Simulation summary

low-density non-crystalline InGaZnO4 (mass density 5.53 g/cm³), In atom (with a share of the trapped electrons; neighbours O at 2.07, 2.19 and 2.23 Å; nearest metal In at 2.93 Å; 2.23 Å from the defect) at an O vacancy holding one H (charge -1; as H on metal; the missing O was bonded to 3 In and 1 Ga; nearest metals Ga at 2.0 Å, In at 2.2 Å, In at 2.3 Å, In at 2.7 Å and In at 3.0 Å) by HSE06 ΔSCF on r2SCAN geometries (remark: not checked against measurements; a learned potential made the glass; metals trap two of the electrons, and in HSE06 such forms are almost never as stable as charge +1; without the cell's charged background, about 0.2 eV higher per unit of positive charge) → ΔEB(In 3d) with respect to the pristine-film In average 0.00 eV
amorphous In2O3, In atom (with a share of the trapped electrons; neighbours O at 2.07, 2.11 and 2.16 Å; nearest metal In at 2.80 Å; 1.76 Å from the defect) at an O vacancy (charge 0; the missing O was bonded to 4 In; nearest metals In at 1.8 Å, In at 2.0 Å, In at 2.6 Å, In at 3.0 Å and In at 3.7 Å) by HSE06 ΔSCF on r2SCAN geometries (remark: not checked against measurements; a learned potential made the glass; it may ionize in a larger cell) → ΔEB(In 3d) with respect to the pristine-film In average -0.34 eV